According to r2SCAN, BaAlBO4 in No. 33 has an optical dielectric constant calculated with r2SCAN of 3.06.
At the r2SCAN level, Tl3VO4 in No. 44 shows an optical dielectric constant calculated with r2SCAN of 5.20.